Calculated properties

ZrO2/SiO2 on Si(001), Si atom (bonded to 3 O at 1.62 to 1.66 Å and 1 Si at 2.51 Å; 1.2 Å from the defect's centre; 2.5 Å into the amorphous SiO2 from the Si/SiO2 interface at the channel's upper face) at an O vacancy (charge 0; 2.2 Å into the amorphous SiO2 from the Si/SiO2 interface at the channel's upper face) in a stack by PBEsol ΔSCF on HSE06 geometries (remark: atoms' shifts narrowly missed their lab check; one small model of the interface; the frozen core made Si's shifts 12% too large in test molecules) => core-level Si 2p binding-energy shift (relative to the same atom without the defect) -0.67 eV, initial-state part of the Si 2p shift (relative to the same atom without the defect) -0.12 eV, final-state (screening) part of the Si 2p shift (relative to the same atom without the defect) -0.55 eV
AlAs (F-43m) with 6.25% of the As atoms replaced by S (1.4×10²¹ cm⁻³), periodic array of neutral dopants, at the undoped r2SCAN lattice, no spin-orbit coupling by TASK on r2SCAN geometries (remark: not checked against measurements) => number of free electrons per dopant 1
step NH3* + Cl* → NH2* + HCl* on NiAl(100) with Al termination by rev-vdW-DF2 (remark: this method missed its lab check; a lower minimum lies just before the saddle; a reactant or product has no intact minimum) => activation barrier from the separately adsorbed reactants 1.75 eV
zinc(II) selenide (ZnSe), Ge on the Zn site (GeZn), charge +2, atom: Se with 1 Ge at 2.41 Å and 3 Zn at 2.57 Å, 2.4 Å from the defect by r2SCAN => Bader charge of Se (ground state) -0.68 e, change in the Bader charge of Se (from the perfect crystal) 0.13 e
h-boron nitride in P6_3/mmc, C on the B site (CB), at the measured lattice, charge -1, atom: B with 3 N at 1.43 to 1.46 Å, 2.5 Å from the defect by r2SCAN => Bader charge of B (ground state) 2.20 e, change in the Bader charge of B (from the perfect crystal) -0.02 e
β-trisilicon tetranitride in P6_3/m, Hg on the Si site (HgSi), charge 0, spin 1, about Cs symmetry, nucleus: N with 2 Si at 1.65 to 1.67 Å and 1 Hg at 2.04 Å, 3.45 Å from the atom with the most spin, mean of 2 alike by PBEsol on HSE06 geometries => isotropic ¹⁴N hyperfine coupling a 1.43 MHz, axial ¹⁴N hyperfine coupling b (A∥ = a + 2b) 2.34 MHz, quadrupole coupling eQVzz/h of ¹⁴N -1.72 MHz, net spin on the atom (in its Voronoi cell) 0.103 electrons
cleavage of one I atom from adsorbed SiBrI to form SiBr* and I* on the Sc/Si termination of ScSi(010) (axes chosen so that c < a < b) by r2SCAN+rVV10//rev-vdW-DF2 (remark: not checked against measurements; an adsorbate has partly split) => reaction energy (each species adsorbed separately) -1.74 eV
cobalt monoaluminide (CoAl) in Pm-3m, under a constant hydrostatic tension of 2 GPa, in tension along [111], other stresses relaxed, stress and strain counted from the hydrostatic state by r2SCAN (remark: run without spin, though a magnetic state lies lower at the highest stress) => true tensile stress (at 15% tensile strain) 29.1 GPa, true tensile stress (at 17.5% tensile strain) 30.5 GPa, true tensile stress (at 20% tensile strain) 31.4 GPa, true tensile stress (at 22.5% tensile strain) 31.9 GPa, true tensile stress (at 25% tensile strain) 32.1 GPa, true tensile stress (at 27.5% tensile strain) 32.1 GPa
hafnium zirconate (HfZrO4) in Pc, H interstitial defect adjacent to W on the Hf site (H_i–W_Hf), polar orthorhombic phase, Hf and Zr in alternate (001) planes, charge -1, C1 symmetry, local vibrational mode: the highest of 3, mainly a stretch of W-H by RPBE at r2SCAN's lattice => harmonic wavenumber 1867 cm-1
H⁺ release from [Ce(C3H3O4)(OH)(H2O)6]²⁺ yielding [Ce(C3H2O4)(OH)(H2O)4]⁺ + 2 H2O in water, ligand, in any protonation state: malonate by ωB97M-V/SMD//B3LYP-D4 with 12 explicit outer waters (remark: this method missed its lab check; the method's mean absolute error on like measurements is 1.6 log units) => pKa at 25 °C 3.1, standard Gibbs energy of reaction at 25 °C 17.6 kJ/mol
aluminium nitride (AlN), W on the Al site (WAl), charge +1, spin 1, about C3v symmetry, nucleus: Al with 4 N at 1.89 to 1.91 Å, 3.26 Å from the atom with the most spin, mean of 3 alike by DD-PBE0 on HSE06 geometries => net spin on the atom (in its Voronoi cell) 0.012 electrons
surface-bound atomic phosphorus on iridium (100), 1.7 P atoms/nm², most stable site by rev-vdW-DF2 (remark: this method missed its lab check on pure metals; the real surface reconstructs, unlike this one; not fully relaxed) => adsorption energy (P taken from gaseous PH3 minus 3/2 H2, negative if exothermic) -3.12 eV
monoclinic ZrO2 in P21/c, F on O's site next to Hf on Zr's site, charge 0, spin 1/2, on the O site with 3 Zr at a mean 2.09 Å, about C1 symmetry, nucleus: O with 4 Zr at 2.14 to 2.28 Å, 2.21 Å from the atom with the most spin by r2SCAN on HSE06 geometries => quadrupole coupling eQVzz/h of ¹⁷O -0.49 MHz, net spin on the atom (in its Voronoi cell) 0.064 electrons
tungsten mononitride (WN) in Pm-3m, Fe on the N site (FeN) by PBEsol on r2SCAN geometries (remark: not checked against measurements) => solution energy (against bulk Fe and N2) 2.66 eV
hydroxylated α-Al2O3(0001) surface bearing 15.3 bridging OH per nm², reaction O-H* + SiHMe(OEt)2 → O-SiHMe(OEt)* + EtOH (first ligand exchange), 1.37 nm² cell by r2SCAN+rVV10 => H-O distance at the transition state (a bond that the reaction forms) 1.91 Å, Si-O distance at the transition state (a bond that the reaction forms) 1.75 Å, O-H distance at the transition state (a bond that the reaction breaks) 0.98 Å, Si-O distance at the transition state (a bond that the reaction breaks) 1.79 Å, lower bound on the transition state's imaginary frequency 922 cm-1
selenium-doped 4H-SiC (P6_3mc) containing 1.3×10²¹ cm⁻³ of substitutional Se_Si (2.78% of that sublattice), periodic array of neutral dopants, site beside 4 C (quasi-cubic), at the undoped r2SCAN lattice, lowest competing form, moved to the site beside 4 C (hexagonal), site symmetry 3m by r2SCAN (remark: not checked against measurements) => energy relative to the preferred form with site symmetry 3m 0.20 eV, mean nearest-neighbor distance of Se 2.106 Å, shortest nearest-neighbor distance of Se 2.057 Å, longest nearest-neighbor distance of Se 2.251 Å, displacement of Se from the lattice site 0.03 Å